Computed values

| crystal | symmetry | functional | result |
|---|---|---|---|
| MnNiIr6 | P4/mmm, no. 123 | r²SCAN | average QTAIM charge of Mn 1.01 e; average QTAIM charge of Ni 0.44 e; average QTAIM charge of Ir -0.24 e |
| Y6P5Te | C2/m, no. 12 | r²SCAN | average QTAIM charge of Y 1.83 e; average QTAIM charge of P -1.92 e; average QTAIM charge of Te -1.38 e |
| Cs2AuICl6 | I4/mmm, no. 139 | r2SCAN+rVV10 | average QTAIM charge of Cs 0.90 e; average QTAIM charge of Au 0.54 e; average QTAIM charge of I 0.88 e; average QTAIM charge of Cl -0.54 e |
| Ba3MgTe2O9 | P-3m1 | r²SCAN | average QTAIM charge of Ba 1.60 e; average QTAIM charge of Mg 1.78 e; average QTAIM charge of Te 2.77 e; average QTAIM charge of O -1.35 e |
| GeTe | Pnma, no. 62 | r2SCAN+rVV10 | average QTAIM charge of Ge 0.40 e; average QTAIM charge of Te -0.40 e |
| BaGe2 | P-3m1 | r²SCAN | average QTAIM charge of Ba 1.21 e; average QTAIM charge of Ge -0.60 e |
| Cu2ScS3 | C2/m, no. 12 | r²SCAN | average QTAIM charge of Cu 0.56 e; average QTAIM charge of Sc 1.81 e; average QTAIM charge of S -0.97 e |
| K3Pr2HoS6 | C2/m | r2SCAN+rVV10 | average QTAIM charge of K 0.81 e; average QTAIM charge of Pr 1.97 e; average QTAIM charge of Ho 1.98 e; average QTAIM charge of S -1.39 e |
| BaNb2V2O11 | R-3m, no. 166 | r²SCAN | average QTAIM charge of Ba 1.69 e; average QTAIM charge of Nb 2.96 e; average QTAIM charge of V 2.27 e; average QTAIM charge of O -1.11 e |
| La5Sn | Cmmm, no. 65 | r²SCAN | average QTAIM charge of La 0.35 e; average QTAIM charge of Sn -1.77 e |
| AgHg2NpO6 | P-1, no. 2 | r2SCAN+rVV10 | average QTAIM charge of Ag 0.75 e; average QTAIM charge of Hg 1.03 e; average QTAIM charge of Np 2.92 e; average QTAIM charge of O -0.96 e |
| CrRhCl6 | C2, no. 5 | r2SCAN+U+rVV10 | average QTAIM charge of Cr 1.65 e; average QTAIM charge of Rh 1.01 e; average QTAIM charge of Cl -0.44 e |
| La3Y5S8 | R-3m, no. 166 | r²SCAN | average QTAIM charge of La 1.48 e; average QTAIM charge of Y 1.77 e; average QTAIM charge of S -1.66 e |
| Ag3RuCl2F6 | C2/m, no. 12 | r²SCAN | average QTAIM charge of Ag 0.74 e; average QTAIM charge of Ru 2.43 e; average QTAIM charge of Cl -0.52 e; average QTAIM charge of F -0.60 e |
| Ba2ZnThTe5 | Cmc2_1, no. 36 | r2SCAN+rVV10 | average QTAIM charge of Ba 1.42 e; average QTAIM charge of Zn 0.53 e; average QTAIM charge of Th 2.04 e; average QTAIM charge of Te -1.08 e |
| Mg2Ag8Zn | Imm2, no. 44 | r²SCAN | average QTAIM charge of Mg 1.55 e; average QTAIM charge of Ag -0.43 e; average QTAIM charge of Zn 0.31 e |
| Ba2LuNpO6 | Fm-3m | r2SCAN+U | average QTAIM charge of Ba 1.59 e; average QTAIM charge of Lu 2.18 e; average QTAIM charge of Np 2.64 e; average QTAIM charge of O -1.33 e |
| Ba3Ga2As4 | C2/m, no. 12 | r2SCAN+rVV10 | average QTAIM charge of Ba 1.32 e; average QTAIM charge of Ga 0.58 e; average QTAIM charge of As -1.28 e |
| V5MoMn4 | P4/mmm, no. 123 | r²SCAN | average QTAIM charge of V 0.60 e; average QTAIM charge of Mo -0.73 e; average QTAIM charge of Mn -0.57 e |
| LaCrRuP2 | I-4m2, no. 119 | r²SCAN | average QTAIM charge of La 1.55 e; average QTAIM charge of Cr 0.86 e; average QTAIM charge of Ru -0.33 e; average QTAIM charge of P -1.04 e |
| Pd6Cu5As | Immm, no. 71 | r²SCAN | average QTAIM charge of Pd -0.23 e; average QTAIM charge of Cu 0.24 e; average QTAIM charge of As 0.21 e |
| Mg2Cu3 | Cmce, no. 64 | r²SCAN | average QTAIM charge of Mg 1.53 e; average QTAIM charge of Cu -1.02 e |
| SrSnAs | P4/nmm, no. 129 | r2SCAN+rVV10 | average QTAIM charge of Sr 1.43 e; average QTAIM charge of Sn 0.02 e; average QTAIM charge of As -1.46 e |
| ThSiS | I4/mmm, no. 139 | r²SCAN | average QTAIM charge of Th 2.00 e; average QTAIM charge of Si -0.72 e; average QTAIM charge of S -1.28 e |
| Li11TiP5 | Cm, no. 8 | r²SCAN | average QTAIM charge of Li 0.86 e; average QTAIM charge of Ti 1.57 e; average QTAIM charge of P -2.21 e |
| La2MgAu4Ga3 | P-4m2, no. 115 | r²SCAN | average QTAIM charge of La 1.63 e; average QTAIM charge of Mg 1.52 e; average QTAIM charge of Au -1.37 e; average QTAIM charge of Ga 0.22 e |
| Yb2Pt2Pb | P4/mbm, no. 127 | r²SCAN | average QTAIM charge of Yb 1.46 e; average QTAIM charge of Pt -1.36 e; average QTAIM charge of Pb -0.20 e |
| RuPd2Pt2 | R-3m, no. 166 | r²SCAN | average QTAIM charge of Ru 0.33 e; average QTAIM charge of Pd 0.02 e; average QTAIM charge of Pt -0.18 e |
| FeRuSb4 | P2/m, no. 10 | r²SCAN | average QTAIM charge of Fe 0.09 e; average QTAIM charge of Ru -0.39 e; average QTAIM charge of Sb 0.08 e |
| ErVO4 | I41/a | r²SCAN | average QTAIM charge of Er 2.29 e; average QTAIM charge of V 2.31 e; average QTAIM charge of O -1.15 e |
| HfNbSi | Pnma | r²SCAN | average QTAIM charge of Hf 1.37 e; average QTAIM charge of Nb 0.34 e; average QTAIM charge of Si -1.70 e |
| RbNaPuS3 | P2_1/m, no. 11 | r2SCAN+rVV10 | average QTAIM charge of Rb 0.80 e; average QTAIM charge of Na 0.86 e; average QTAIM charge of Pu 1.95 e; average QTAIM charge of S -1.21 e |